Simulation summary

PBEsol ΔSCF on r2SCAN+rVV10 geometries predicts that a surface O atom (bonded to 2 Hf, and to Hf of the adsorbate; 0.2 Å below the adsorbate-free surface's top heavy atom) beside the adsorbed product of the step O-H* + (O)2Hf(NMe2)2* → (O)3Hf(NMe2)* + HNMe2 (earlier: Hf(NMe2)4 binds at O-H and loses NMe2 as HNMe2, then the grafted group loses NMe2 as HNMe2 to another O-H) on hydroxylated monoclinic HfO2(001), with 7.6 bridging OH per nm² (coverage 0.95 per nm²) (remark: its lab check passed, but had no case like this; the product may have lower forms) has an O 1s binding energy (referenced to the vacuum level of the adsorbate-free surface, calibrated to one measured line) of 535.57 eV and a ΔBE(O 1s) vs. the substrate peak of 0.17 eV. HSE06 ΔSCF on r2SCAN+rVV10 geometries gives an O atom (in CHNiO2; bonded to C and Ni; one of 2 alike) of the adsorbed product of the step O-Ni(C5H5)* + HCOOH → O-Ni(O2CH)* + CpH (earlier: NiCp2 binds at O-H and loses Cp as CpH) on low-cristobalite SiO$_2$ (101) facet terminated by single silanols at 4.9/nm² (θ = 0.61 nm⁻²) (remark: its lab check passed, but had no case like this; the product may have lower forms) an O 1s binding energy (referenced to the vacuum level of the adsorbate-free surface, calibrated to one measured line) of 538.10 eV and a ΔBE(O 1s) vs. the substrate peak of 0.14 eV.